## Be substituting for Ta in amorphous Ir₄₅Ta₅₅, avg. over sites
PBEsol on r2SCAN geometries results
remark: not checked against measurements; a learned potential made the glass; only 2 sites gave a value; sites were chosen for an easy hop of the host's atom
binding energy to a neighbouring Ta vacancy (positive if they attract): -0.87 eV
barrier to hop into a neighbouring Ta vacancy: 0.40 eV

## Y on Ta's site in amorphous TaC, mean over sites
RPBE on r2SCAN geometries results
remark: not checked against measurements; a learned potential made the glass; some hops differ from the host atom's; sites were chosen for an easy hop of the host's atom
binding energy to a neighbouring Ta vacancy (positive if they attract): 0.67 eV